LiCoWCl₆ in P321 was studied in r2SCAN+U+rVV10, where its net moment equals 0.00 μB per atom.
Y₂Au₂Sn in P4/mbm was studied in r2SCAN meta-GGA, where its density equals 9.79 g/cm³, its cohesive energy equals 4.59 eV/atom and its states at Fermi level equals 0.358 per eV per atom.
Within r2SCAN meta-GGA, MnFeNiPt₂ in Cm is found to have a net moment of 1.70 μB per atom.
iron palladium (FePd) in I4₁/amd was studied in r2SCAN meta-GGA, where its energy of formation equals -0.07 eV per atom.
Ruddlesden-Popper barium orthoplumbate was studied in HSE06 with spin-orbit coupling, where its excess of the least direct gap over the band gap by HSE06 with spin-orbit coupling equals 0.73 eV and its narrowing of HSE06's band gap by spin-orbit coupling equals 0.02 eV.
Within r2SCAN meta-GGA, YbAcBe2Si2 in P63/mmc is found to have a net moment of 0.00 μB per atom.
Sr₃Sc₂O₅Se in P4/mmm was studied in r2SCAN meta-GGA, where its electronic permittivity by r2SCAN equals 4.36.
Ag₃W₃F₂₂ in P4/m was studied in r2SCAN+U, where its volume equals 18.9 Å³ per atom.
Within HSE06 hybrid DFT, KLiSiN₂ in Cccm is found to have an energy of formation of -0.83 eV per atom.
MnRhRuO₆ in P4₂nm was studied in r2SCAN meta-GGA, where its energy of formation equals -1.39 eV per atom.
Within r2SCAN meta-GGA, NaRaAs in P-62m is found to have an electronic permittivity by r2SCAN of 8.04.
Mn₄O₅(OH)₃ in Pm was studied in r2SCAN+U, where its net moment equals 0.47 μB per atom.
CaLaCoO₄ in C2/m was studied in r2SCAN meta-GGA, where its volume equals 12.1 Å³ per atom.
Within GGA-PBE, Cs₅GdS₄ in P4₂mc is found to have a largest atomic moment of 6.89 μB, a magnetisation of 0.18 T and a lead of parallel spins over the best other order of 0.0 meV per magnetic atom.
Within r2SCAN meta-GGA, ScIr₂Si₂ in P4/nmm is found to have a density of 10.20 g/cm³, an energy above competing phases of 26 meV/atom, a cohesive energy of 6.55 eV/atom and a states at Fermi level of 0.44 per eV per atom.
Within r2SCAN+rVV10, KTaN₂ in P2₁2₁2₁ is found to have a net moment of 0.00 μB per atom.
Within r2SCAN0, rubidium hexafluorostannate(IV) (Rb₂SnF₆) in P-3m1 is found to have a net moment of 0.00 μB per atom.
Within r2SCAN meta-GGA, Cs₂CdTcCl₆ in Fm-3m is found to have a volume of 29.3 Å³ per atom.
Within r2SCAN meta-GGA, Sc2Si in Pnma is found to have a largest atomic moment of 0.49 μB, a magnetisation of 0.35 T, a size of the spin polarisation at Fermi level of 14 % and a lead of parallel spins over the best other order of 27 meV per magnetic atom.
Ra₃PbO₅ in I4/mcm was studied in r2SCAN meta-GGA, where its net moment equals 0.00 μB per atom.
Pa₂USi in I4/mcm was studied in r2SCAN meta-GGA (remark: the magnetic order is undecided), where its net moment equals 0.00 μB per atom.
Within r2SCAN meta-GGA, Hg₄OF₆ in Fd-3m is found to have an energy of formation of -1.31 eV per atom.
Cs5Fe2P4 in C2 was studied in r2SCAN meta-GGA, where its density equals 3.91 g/cm³ and its cohesive energy equals 2.80 eV/atom.
HgCd2F6 in I4/mmm was studied in HSE06 hybrid DFT, where its net moment equals 0.00 μB per atom.
Ba2MnNbO6 in C2/c was studied in r2SCAN+U, where its net moment equals 0.00 μB per atom.
Rb₂MgBeF₆ in Fm-3m was studied in r2SCAN0, where its calculated least direct gap equals 11.39 eV, its density equals 4.46 g/cm³ and its energy above competing phases equals 202 meV/atom.
CrOF in Pmn2₁ was studied in r2SCAN+U, where its largest atomic moment equals 2.32 μB, its magnetisation equals 0.00 T and its lead of parallel spins over the best other order equals -9 meV per magnetic atom.
Ag(BF₄)F in P4/n was studied in r2SCAN meta-GGA, where its net moment equals 0.00 μB per atom.
MgGa₂Te₄ in Pmn2₁ was studied in r2SCAN+rVV10, where its net moment equals 0.00 μB per atom.
Within r2SCAN meta-GGA, LiAgSe in P4/nmm is found to have a net moment of 0.00 μB per atom.
FeWCl₆ in C2/c was studied in r2SCAN+U+rVV10 (remark: the magnetic order is undecided), where its largest atomic moment equals 3.58 μB, its magnetisation equals 0.12 T and its lead of parallel spins over the best other order equals -9 meV per magnetic atom.
Zr₆BeAs₂ in P-62m was studied in r2SCAN meta-GGA, where its volume equals 19.4 Å³ per atom.